| compound | system | method | remark | result |
|---|---|---|---|---|
| a Si dangling bond (backed by two Si and one O) with added O near the interface of SiO2 on Si0.75Ge0.25(001) strained to Si | 0.8 Å into the Si0.75Ge0.25 from interface 2 | TASK | one site in one model; a lower structure may be missing; the passivant also bonds to other atoms; the same calculation in HSE06 missed its lab check | E(0/-1) − E$_V$, with E$_V$ of Si$_{0.75}$Ge$_{0.25}$ 0.03 eV |
| interstitial O near the interface of HfO2/SiO2 on Si0.75Ge0.25(001) strained to Si | 0.0 Å into the Si0.75Ge0.25 from interface 1, the upper (001) face of Si0.75Ge0.25 against SiO2, bonded to 2 Si at charge 0, bonded to 2 Si at charge -2 | TASK | one site in one model; a metastable level in HSE06; its rebonding leaves an atom further out short of a bond; not converged with the cell's size; the same calculation in HSE06 missed its lab check | E(-1/-2) − E$_V$, with E$_V$ of Si$_{0.75}$Ge$_{0.25}$ 0.84 eV |